{"formula": "KPt₂Po₃", "sg": "#166", "xc": "r2SCAN+rVV10", "width of the hyperbolic range of photon energy [eV]": 0.00, "chroma C*": 2, "lightness L*": 71, "redness a*": 2, "yellowness b*": 1, "share of sunlight that a flat surface absorbs [%]": 57}
{"formula": "Ni₂SbTe₂", "sg": "#194", "xc": "r2SCAN", "width of the hyperbolic range of photon energy [eV]": 0.00, "chroma C*": 0.00, "lightness L*": 80, "redness a*": 0.00, "yellowness b*": 0.00, "least plasma energy over polarisations [eV]": 2.01}
{"formula": "AgPTe2", "sg": "R-3m", "xc": "r2SCAN", "width of the hyperbolic range of photon energy [eV]": 0.00, "chroma C*": 2, "lightness L*": 91, "redness a*": -1, "yellowness b*": -2, "least plasma energy over polarisations [eV]": 3.99}
{"formula": "LiSn", "sg": "#221", "xc": "r2SCAN+rVV10", "width of the hyperbolic range of photon energy [eV]": 0.00, "chroma C*": 2, "lightness L*": 97, "redness a*": 0.00, "yellowness b*": 2, "least plasma energy over polarisations [eV]": 9.25}
{"formula": "PtCu₄Al₂", "sg": "#12", "xc": "r2SCAN", "width of the hyperbolic range of photon energy [eV]": 0.00, "chroma C*": 18, "lightness L*": 81, "redness a*": 10, "yellowness b*": 15, "least plasma energy over polarisations [eV]": 5.63}
{"formula": "LiCu₂O₃", "sg": "#59", "xc": "r2SCAN", "width of the hyperbolic range of photon energy [eV]": 0.49, "chroma C*": 4, "lightness L*": 68, "redness a*": -1, "yellowness b*": -4, "least plasma energy over polarisations [eV]": 1.06}
{"formula": "TiNbB2F2", "sg": "P3m1", "xc": "r2SCAN+rVV10", "width of the hyperbolic range of photon energy [eV]": 0.48, "chroma C*": 12, "lightness L*": 75, "redness a*": -5, "yellowness b*": 11, "least plasma energy over polarisations [eV]": 0.24}
{"formula": "Pd₃PtIn₄", "sg": "#229", "xc": "r2SCAN", "width of the hyperbolic range of photon energy [eV]": 0.00, "chroma C*": 3, "lightness L*": 74, "redness a*": 3, "yellowness b*": 2, "least plasma energy over polarisations [eV]": 7.37}
{"formula": "Y₂SeI₂", "sg": "#164", "xc": "r2SCAN+rVV10", "width of the hyperbolic range of photon energy [eV]": 1.09, "chroma C*": 12, "lightness L*": 58, "redness a*": 10, "yellowness b*": -7, "least plasma energy over polarisations [eV]": 0.24}
{"formula": "LiCuAl₂", "sg": "#225", "xc": "r2SCAN", "width of the hyperbolic range of photon energy [eV]": 0.00, "chroma C*": 4, "lightness L*": 84, "redness a*": 0.00, "yellowness b*": -4, "least plasma energy over polarisations [eV]": 5.82}
{"formula": "Na₇Pd₂As", "sg": "#12", "xc": "r2SCAN", "width of the hyperbolic range of photon energy [eV]": 0.00, "chroma C*": 10, "lightness L*": 84, "redness a*": -3, "yellowness b*": 9, "least plasma energy over polarisations [eV]": 1.94}
{"formula": "TaRuSi", "sg": "#62", "xc": "r2SCAN", "width of the hyperbolic range of photon energy [eV]": 0.00, "chroma C*": 2, "lightness L*": 78, "redness a*": -1, "yellowness b*": 2, "least plasma energy over polarisations [eV]": 2.58}
{"formula": "Heusler LiPd2Ge", "sg": "Fm-3m", "xc": "r2SCAN", "width of the hyperbolic range of photon energy [eV]": 0.00, "chroma C*": 22, "lightness L*": 76, "redness a*": 8, "yellowness b*": 20, "least plasma energy over polarisations [eV]": 7.23}
{"formula": "TaZn₃", "sg": "#221", "xc": "r2SCAN", "width of the hyperbolic range of photon energy [eV]": 0.00, "chroma C*": 6, "lightness L*": 69, "redness a*": 1, "yellowness b*": -6, "least plasma energy over polarisations [eV]": 4.84}
{"formula": "BaPdBi₂", "sg": "#63", "xc": "r2SCAN+rVV10", "width of the hyperbolic range of photon energy [eV]": 0.00, "chroma C*": 6, "lightness L*": 73, "redness a*": 4, "yellowness b*": 4, "least plasma energy over polarisations [eV]": 2.18}
{"formula": "TiNbN2", "sg": "R-3m", "xc": "r2SCAN", "width of the hyperbolic range of photon energy [eV]": 0.00, "chroma C*": 12, "lightness L*": 93, "redness a*": -3, "yellowness b*": 11, "least plasma energy over polarisations [eV]": 6.83}
{"formula": "ScTi3N4", "sg": "Pm-3m", "xc": "r2SCAN", "width of the hyperbolic range of photon energy [eV]": 0.00, "chroma C*": 51, "lightness L*": 69, "redness a*": 32, "yellowness b*": 40, "least plasma energy over polarisations [eV]": 6.79}
{"formula": "Sr₃Al₄Ge₄", "sg": "#71", "xc": "r2SCAN", "width of the hyperbolic range of photon energy [eV]": 0.00, "chroma C*": 7, "lightness L*": 71, "redness a*": -2, "yellowness b*": -7, "least plasma energy over polarisations [eV]": 2.73}
{"formula": "MgZr₂Te", "sg": "#225", "xc": "r2SCAN+rVV10", "width of the hyperbolic range of photon energy [eV]": 0.00, "chroma C*": 4, "lightness L*": 86, "redness a*": 4, "yellowness b*": -1, "least plasma energy over polarisations [eV]": 4.15}
{"formula": "Mg5Ti2Si2C", "sg": "P-3m1", "xc": "r2SCAN", "width of the hyperbolic range of photon energy [eV]": 0.00, "chroma C*": 1, "lightness L*": 87, "redness a*": 0.00, "yellowness b*": 1, "least plasma energy over polarisations [eV]": 2.40}
{"formula": "Lu₂NiSn₆", "sg": "#65", "xc": "r2SCAN+rVV10", "width of the hyperbolic range of photon energy [eV]": 0.00, "chroma C*": 4, "lightness L*": 83, "redness a*": -1, "yellowness b*": 4, "least plasma energy over polarisations [eV]": 3.57}
{"formula": "BaGaGe", "sg": "#187", "xc": "r2SCAN", "width of the hyperbolic range of photon energy [eV]": 0.22, "chroma C*": 11, "lightness L*": 71, "redness a*": -6, "yellowness b*": 9, "least plasma energy over polarisations [eV]": 2.32}
{"formula": "MoSe₂S₂", "sg": "#148", "xc": "r2SCAN", "width of the hyperbolic range of photon energy [eV]": 0.06, "chroma C*": 10, "lightness L*": 49, "redness a*": 10, "yellowness b*": -1, "least plasma energy over polarisations [eV]": 0.17}
{"formula": "LiPdSn4", "sg": "I4/mcm", "xc": "r2SCAN", "width of the hyperbolic range of photon energy [eV]": 0.00, "chroma C*": 1, "lightness L*": 87, "redness a*": 1, "yellowness b*": 0.00, "least plasma energy over polarisations [eV]": 4.61}